First-principles data

Crystal  Symmetry  System  Method  Remark  Calculated direct gap E_g,dir [eV]
MgBeO2  P3m1  +1.5% uniaxial strain along [1-100]  DFT (r2SCAN)  -  5.242
LuTaS2Se2  Pm  -  DFT (r2SCAN)  doubtful: the gap is so narrow that the bands may be crossed or inverted  0.157
NaAgCl2  Amm2  -  HSE06@PBE  -  3.648
Ga3AlP4  P3m1  -  HSE06@PBE  -  2.300
BiSc2AlO6  R3  -  DFT-LDA  -  2.579
platinum(IV) selenide  -  freestanding sheet, uniaxial ΔL/L_0 = -1.2% along the in-plane direction orthogonal to a shortest lattice vector  hybrid DFT (HSE06)  -  2.211
InN3Sc2  P-3m1, No. 164  -  r2SCANh  -  3.257
O5SnW  Pmn21, No. 31  under biaxial strain of -4.5% in the (010) plane  PBE0@PBE  -  3.730